Formula; Symmetry; Theory; Result
monoclinic YFe2I8; C2/m, monoclinic; r²SCAN+U+rVV10; "electric field gradient (EFG) V_zz at yttrium nuclei -10.3 ×10²¹ V/m²; η of the EFG at Y 0.11; electric field gradient (EFG) V_zz at iron nuclei 9.49 ×10²¹ V/m²; η of the EFG at Fe 0.30"
monoclinic SnGeF6; C2/m, monoclinic; r2SCAN; "electric field gradient (EFG) V_zz at tin nuclei 7.01 ×10²¹ V/m²; η of the EFG at Sn 0.12; electric field gradient (EFG) V_zz at germanium nuclei -2.08 ×10²¹ V/m²; η of the EFG at Ge 0.32; Ge quadrupolar coupling constant C_Q (absolute value) 9.85 MHz; position of the highest-frequency peak in the germanium NQR spectrum 1.63 MHz"
orthorhombic BaCaMg10; Pmmm, orthorhombic; r2SCAN; "electric field gradient (EFG) V_zz at calcium nuclei 0.83 ×10²¹ V/m²; η of the EFG at Ca 0.04; Ca quadrupolar coupling constant C_Q (absolute value) 0.823 MHz; position of the highest-frequency peak in the calcium NQR spectrum 0.176 MHz"
K3Zn2MnF9; P4/mmm; r²SCAN+U; "electric field gradient (EFG) V_zz at zinc nuclei -1.70 ×10²¹ V/m²; η of the EFG at Zn 0.00; Zn quadrupolar coupling constant C_Q (absolute value) 5.01 MHz; position of the highest-frequency peak in the zinc NQR spectrum 1.50 MHz; electric field gradient (EFG) V_zz at manganese nuclei 2.91 ×10²¹ V/m²; η of the EFG at Mn 0.00"